[PBEsol + Boltzmann transport with a constant relaxation time] CaZn5 in P6/mmm, r2SCAN structure (remark: the same calculation in r2SCAN missed its lab check on Hall coefficients for a constant mean free path): ordinary weak-field Hall coefficient at 295 K (negative if electron-like) (field along a) = 0.596 ×10⁻¹⁰ m³/C, ordinary weak-field Hall coefficient at 295 K (negative if electron-like) (field along c) = 0.756 ×10⁻¹⁰ m³/C, ordinary weak-field Hall coefficient at 295 K (negative if electron-like) (averaged over directions) = 0.649 ×10⁻¹⁰ m³/C
[DD-PBE0] F occupying the oxygen site in underdense a-InGaZnO₄ (ρ = 5.24 g cm⁻³), O site originally coordinated by two Zn (1.86, 1.89 Å) and one In (2.05 Å), Fermi level at the CBM, referenced to ½F₂ and ½O₂ (remark: a learned potential made the glass; not checked against measurements; one site in one model): formation energy (charge +1) = -0.40 eV
[PBE0-D3(BJ) on r2SCAN+rVV10 geometries] a-BN (sp²), one He atom, passing through a ring of 7 B and 7 N at one periodic cell's bottleneck, centred 2.01 Å from the nearest atom of the undisturbed structure, closest contact 2.16 Å between He of the gas and N of the glass (remark: not checked against measurements; the glass is a bond-switching model): barrier to permeation (highest point of the easiest path through the glass, relative to the free gas) = 1.01 eV, barrier to diffusion (highest point of the easiest path through the glass, relative to the lowest site) = 1.07 eV
[HSE06 on r2SCAN geometries] amorphous In-Zn oxide (In:Zn = 1:1), O atom (bonded to 2 In and 2 Zn; 3.38 Å from the defect) at an O vacancy (charge +2; the missing O was bonded to 2 In and 1 Zn; nearest metals In at 2.1 Å, Zn at 2.2 Å, In at 2.3 Å, Zn at 2.9 Å and In at 2.9 Å) (remark: such values missed their lab check; a learned potential made the glass; the sign means little, as η is near 1): quadrupole coupling C_Q of ¹⁷O = -2.10 MHz